{"formula": "orthorhombic B2 Co1 Mo2(011) surface", "sg": "Immm, no. 71", "case": "terminated by half a plane of Co over MoB", "xc": "DFT-r2SCAN", "displacement of surface cobalt atoms away from the middle of the slab [Å]": -0.18}
{"formula": "hexagonal B1 Pt2(0001) surface", "sg": "P6_3/mmc, no. 194", "case": "terminated by Pt over B", "xc": "DFT-r2SCAN", "displacement of surface platinum atoms away from the middle of the slab [Å]": 0.03}
{"formula": "Ca3YSe4", "sg": "Cmmm", "case": "(110) surface, ending in half a plane of Ca over 2 Se", "xc": "r2SCAN+rVV10", "displacement of surface calcium atoms away from the middle of the slab [Å]": -0.18}
{"formula": "Na2Al2Si3O10·2H2O", "sg": "Fdd2", "case": "(010) surface, ending in H over AlO", "xc": "DFT-r2SCAN", "displacement of surface hydrogen atoms away from the middle of the slab [Å]": -0.23}
{"formula": "Ba3Al2S6", "sg": "C2/c", "case": "(11-1) surface, ending in BaS over S", "xc": "r2SCAN+rVV10", "displacement of surface sulfur atoms away from the middle of the slab [Å]": 0.04, "displacement of surface barium atoms away from the middle of the slab [Å]": -0.63}
{"formula": "tetragonal Cr1 Fe2 Rh1(101) surface", "sg": "I4/mmm, no. 139", "case": "terminated by half a plane of Cr over Fe", "xc": "DFT-r2SCAN", "displacement of surface chromium atoms away from the middle of the slab [Å]": -0.04}
{"formula": "Heusler Ni2TiGa(100) surface", "case": "terminated by half a plane of Ni over TiGa", "xc": "DFT-r2SCAN", "displacement of surface nickel atoms away from the middle of the slab [Å]": -0.21}
{"formula": "cubic Ba1 Pt1 Si1(110) surface", "sg": "P2_13, no. 198", "case": "terminated by Ba over Ba1 Pt1 Si1", "xc": "DFT-r2SCAN", "displacement of surface barium atoms away from the middle of the slab [Å]": -0.15}
{"formula": "orthorhombic TiNiSi(001) surface", "case": "terminated by Ti over Si", "xc": "DFT-r2SCAN", "displacement of surface titanium atoms away from the middle of the slab [Å]": -0.14}
{"formula": "orthorhombic Ge1 Ni1 Y1(101) surface", "sg": "Pnma, no. 62", "case": "terminated by Y2NiGe over NiGe", "xc": "DFT-r2SCAN", "displacement of surface nickel atoms away from the middle of the slab [Å]": -0.52, "displacement of surface yttrium atoms away from the middle of the slab [Å]": -0.03, "displacement of surface germanium atoms away from the middle of the slab [Å]": -0.12}
{"formula": "orthorhombic C3 V4(110) surface", "sg": "Cmmm, no. 65", "case": "terminated by half a plane of C over 2 V", "xc": "DFT-r2SCAN", "displacement of surface carbon atoms away from the middle of the slab [Å]": -0.12}
{"formula": "cubic Cu2 O4 Zn1(100) surface", "sg": "Fd-3m, no. 227", "case": "terminated by half a plane of Zn over 2 O", "xc": "DFT-r2SCAN", "displacement of surface zinc atoms away from the middle of the slab [Å]": -0.80}
{"formula": "monoclinic Ge1 K1 S4 Y1(001) surface", "sg": "P2_1, no. 4", "case": "terminated by K over S", "xc": "r2SCAN+rVV10", "displacement of surface potassium atoms away from the middle of the slab [Å]": -0.20}
{"formula": "BaPd", "sg": "Cmcm", "case": "(110) surface, ending in Ba over Pd", "xc": "DFT-r2SCAN", "displacement of surface barium atoms away from the middle of the slab [Å]": -0.10}
{"formula": "Ba4P2O", "sg": "Cmce", "case": "(001) surface, ending in half a plane of Ba over Ba", "xc": "r2SCAN+rVV10", "displacement of surface barium atoms away from the middle of the slab [Å]": -0.44}
{"formula": "Sc7AsS5", "sg": "Cmcm", "case": "(010) surface, ending in As over 2 S and 2 Sc", "xc": "DFT-r2SCAN", "displacement of surface arsenic atoms away from the middle of the slab [Å]": -0.67}
{"formula": "orthorhombic C2 Ti1 V2(011) surface", "sg": "Immm, no. 71", "case": "terminated by V over C", "xc": "DFT-r2SCAN", "displacement of surface vanadium atoms away from the middle of the slab [Å]": -0.12}
{"formula": "YAu2", "sg": "I4/mmm", "case": "(101) surface, ending in Au over Y", "xc": "DFT-r2SCAN", "displacement of surface gold atoms away from the middle of the slab [Å]": -0.14}
{"formula": "6-manganese tetraphosphide(010) surface", "case": "terminated by half a plane of P over P", "xc": "DFT-r2SCAN", "displacement of surface phosphorus atoms away from the middle of the slab [Å]": -0.28}
{"formula": "ScCu4In", "sg": "F-43m", "case": "(100) surface, ending in half a plane of Sc over 2 Cu", "xc": "DFT-r2SCAN", "displacement of surface scandium atoms away from the middle of the slab [Å]": -0.35}
{"formula": "tetragonal Ga3 Nb5(100) surface", "sg": "I4/mcm, no. 140", "case": "terminated by Nb over Ga", "xc": "DFT-r2SCAN", "displacement of surface niobium atoms away from the middle of the slab [Å]": -0.32}
{"formula": "orthorhombic Ba1 O4 Sr3(130) surface", "sg": "Cmmm, no. 65", "case": "terminated by half a plane of BaSr over O", "xc": "DFT-r2SCAN", "displacement of surface barium atoms away from the middle of the slab [Å]": -0.03, "displacement of surface strontium atoms away from the middle of the slab [Å]": 0.00}
{"formula": "monoclinic KHC2O4 (potassium hydrogen oxalate)", "sg": "P2_1/c, no. 14", "case": "(10-2) surface, terminated by O over C", "xc": "r2SCAN+rVV10", "displacement of surface oxygen atoms away from the middle of the slab [Å]": -0.81}
{"formula": "CaAuP", "sg": "P63/mmc", "case": "(10-12) surface, ending in AuP over 2 Ca", "xc": "DFT-r2SCAN", "displacement of surface gold atoms away from the middle of the slab [Å]": -0.16, "displacement of surface phosphorus atoms away from the middle of the slab [Å]": -0.14}